Computed values

Crystal & Space group & Method & Result \\
\hline
PtPb$_{2}$ & I4/mcm, No. 140 & r²SCAN+rVV10 & V/N 23 Å³ per atom \\
BaPd$_{3}$Au$_{2}$ & P6/mmm, No. 191 & r²SCAN & ρ$_{calc}$ 11.47 g/cm^3; energy relative to competing phases -10 meV per atom; cohesive energy 4.06 eV/atom; N(E$_{F}$) 0.51 per eV per atom \\